Computed values

formula & space group & functional & result \\
\hline
CoLi₂O₃ & Fddd & r2SCAN+U & theoretical bandgap energy 1.60 eV \\
IK₂O₇V & P-1 & r2SCAN+U & magnetic moment per atom 0.00 Bohr magnetons per atom \\
AgO₅SiTa & C2/c & GGA-PBE & atomic volume 13.1 Å^3/atom \\
HfN₄Sr₄ & P-1 & GGA-PBE & atomic volume 19.8 Å^3/atom \\